First-principles data

Task: estimate the RPBE result for an ordered alloy with Mg on 1 of 16 Si sites in Si (space group Fd-3m) (neutral Si15Mg cell of symmetry F-43m, in tension along [111], other stresses relaxed).
Answer: Cauchy stress at 1% tensile strain 0.96 GPa, Cauchy stress at 2.5% tensile strain 2.27 GPa, Cauchy stress at 5% tensile strain 4.47 GPa, Cauchy stress at 7.5% tensile strain 7.19 GPa, Cauchy stress at 10% tensile strain 9.76 GPa and Cauchy stress at 12.5% tensile strain 11.8 GPa

Q: What does PBEsol give for Ru (space group P63/mmc) (constant hydrostatic P = 8 GPa, tension ∥ [0001], other σij relaxed, σ and ε referenced to the state under P alone) (remark: past the first instability in r2SCAN)?
A: The Cauchy stress at 10% tensile strain is 49.6 GPa, the Cauchy stress at 12.5% tensile strain is 56.3 GPa, the Cauchy stress at 15% tensile strain is 59.8 GPa, the Cauchy stress at 17.5% tensile strain is 60.7 GPa, the Cauchy stress at 20% tensile strain is 60.7 GPa and the Cauchy stress at 22.5% tensile strain is 60.2 GPa.

Task: estimate the r2SCAN result for TiAl intermetallic (space group P4/mmm) (L10 structure, in tension along [001], other stresses relaxed) (remark: past the first instability in r2SCAN).
Answer: Cauchy stress at 20% tensile strain 23.3 GPa, Cauchy stress at 22.5% tensile strain 25.5 GPa, Cauchy stress at 25% tensile strain 27.3 GPa, Cauchy stress at 27.5% tensile strain 28.7 GPa, Cauchy stress at 30% tensile strain 29.8 GPa and Cauchy stress at 32.5% tensile strain 30.5 GPa

Q: What does RPBE give for Al (space group Fm-3m) (constant hydrostatic P = 4 GPa, tension ∥ [111], other σij relaxed, σ and ε referenced to the state under P alone) (remark: past the first instability in r2SCAN)?
A: The Cauchy stress at 17.5% tensile strain is 12.0 GPa, the Cauchy stress at 20% tensile strain is 12.7 GPa, the Cauchy stress at 22.5% tensile strain is 13.2 GPa, the Cauchy stress at 25% tensile strain is 13.6 GPa, the Cauchy stress at 27.5% tensile strain is 13.9 GPa and the Cauchy stress at 30% tensile strain is 14.1 GPa.

Task: estimate the PBEsol result for BAs (space group F-43m) (tensile axis ∥ [110], all other σij = 0).
Answer: Cauchy stress at 30% tensile strain 31.6 GPa

Q: What does r2SCAN give for LiTaO3 (space group R3c) (LiNbO3-type structure, in uniaxial strain normal to (0001), lateral lattice held)?
A: The Cauchy stress at 1.2% tensile strain is 3.38 GPa, the Cauchy stress at 3% tensile strain is 8.20 GPa, the Cauchy stress at 6% tensile strain is 15.2 GPa and the Cauchy stress at 9% tensile strain is 21.1 GPa.

Task: estimate the r2SCAN result for the titanium nitride TiN (space group Fm-3m) (constant hydrostatic P = 4 GPa, tension ∥ [111], other σij relaxed, σ and ε referenced to the state under P alone) (remark: past the first instability in r2SCAN).
Answer: Cauchy stress at 32.5% tensile strain 108.9 GPa, Cauchy stress at 35% tensile strain 112.4 GPa, Cauchy stress at 37.5% tensile strain 115.2 GPa, Cauchy stress at 40% tensile strain 117.1 GPa, Cauchy stress at 42.5% tensile strain 117.9 GPa and Cauchy stress at 45% tensile strain 117.1 GPa

Q: What does r2SCAN give for SiO2 (space group P3121) (α-quartz structure, in tension along [10-10], other stresses relaxed)?
A: The Cauchy stress at 42.5% tensile strain is 68.2 GPa and the Cauchy stress at 43.8% tensile strain is 68.3 GPa.

Q: What does RPBE give for an ordered alloy formed by replacing 1 out of every 8 Al atoms with In in aluminum nitride AlN (space group P63mc) (wurtzite-type, uncharged Al7InN8 cell in space group P3m1, [0001] tensile loading with all other stresses relaxed to zero)?
A: The Cauchy stress at 13.8% tensile strain is 29.8 GPa.

Task: estimate the r2SCAN result for Cu (space group Fm-3m) (constant hydrostatic P = 8 GPa, tension ∥ [111], other σij relaxed, σ and ε referenced to the state under P alone).
Answer: Cauchy stress at 1% tensile strain 2.74 GPa, Cauchy stress at 2.5% tensile strain 6.65 GPa, Cauchy stress at 5% tensile strain 12.5 GPa, Cauchy stress at 7.5% tensile strain 17.6 GPa and Cauchy stress at 10% tensile strain 21.8 GPa

Q: What does RPBE give for Ir (space group Fm-3m) (uniaxial deformation normal to the (111) planes, Poisson effect suppressed)?
A: The Cauchy stress at 1.2% tensile strain is 7.49 GPa, the Cauchy stress at 3% tensile strain is 17.2 GPa and the Cauchy stress at 6% tensile strain is 29.8 GPa.

Q: What does PBEsol give for an ordered alloy formed by replacing 1 out of every 4 Ga atoms with Al in gallium arsenide GaAs (space group F-43m) (electrically neutral P-43m cell of Ga3AlAs4, tensile test along [111], fully relaxed apart from the imposed strain)?
A: The Cauchy stress at 1% tensile strain is 1.28 GPa, the Cauchy stress at 2.5% tensile strain is 3.14 GPa, the Cauchy stress at 5% tensile strain is 6.06 GPa, the Cauchy stress at 7.5% tensile strain is 8.57 GPa, the Cauchy stress at 10% tensile strain is 10.7 GPa and the Cauchy stress at 12.5% tensile strain is 12.2 GPa.